DFT results

α-cristobalite SiO2(101) with 4.9 single silanols per nm², reaction O-HfBr3* + H2O + H2O → O-HfBr2(OH)* + HBr + H2O (co-reactant's ligand exchange; following O-H* + HfBr4 → O-HfBr3* + HBr; the grafted Hf is bonded to one O and one OH of the surface), 1.63 nm² cell by HSE06-D3(BJ)//r2SCAN+rVV10 (remark: not checked against measurements) → ΔE$_{coads}$, both molecules before reaction, negative means bound -1.75 eV, reaction energy from separated reactants to separated products 0.32 eV
Si(111) with one H on each top Si atom, etch step (*Si)2SiF2 + HF(g) + H2O(g) → (*Si)SiF3 + *SiH + H2O(g) (HF breaking the Si-Si back bond, with H2O as the proton's relay; once the site has reacted with 1 HF), cell area 1.15 nm² by rev-vdW-DF2//r2SCAN+rVV10 (remark: not checked against measurements) → combined adsorption energy of the two reactant molecules before reaction (negative = exothermic) -0.71 eV, reaction energy from the separated reactants to the separated products -1.07 eV, E(adsorbed products) − E(separated reactants) -1.25 eV, energy change on desorption of the gaseous product 0.18 eV
β-Si$_3$N$_4$(0001) with OH and NH coverages of 6.0 and 6.0 nm⁻², etch step (*N)2(*NH)Si(OH) + HF(g) + HF(g) → (*N)2SiF(OH)···*NH2 + HF(g) (HF adding across the Si-N back bond (to *NH), with a second HF as the proton's relay), in-plane cell area of 1.50 nm² by HSE06-D3(BJ)//r2SCAN+rVV10 (remark: not checked against measurements; the surface is metastable, as it has a lower form) → combined adsorption energy E$_{ads}$ of both molecules in the pre-reaction complex (negative if favourable) -1.09 eV, reaction energy from separated reactants to separated products 0.49 eV, overall reaction energy at the best site identified (reactants and products both separated) 0.42 eV, final-state energy relative to the separated reactants (products still adsorbed) -0.10 eV, E$_{des}$ of the gaseous product 0.59 eV
hydroxylated anatase TiO$_2$(001) bearing 4.7 terminal OH groups per nm², etch step *Ti + *OH + HF(g) + HF(g) → *Ti-F + HF(g) + H2O(g) (HF turning OH into H2O, with a second HF as the proton's relay), cell area 1.28 nm² by HSE06-D3(BJ)//r2SCAN+rVV10 (remark: not checked against measurements) → combined adsorption energy of the two reactant molecules before reaction (negative = exothermic) -1.21 eV, ΔE (separated reactants → separated products, best site) -0.42 eV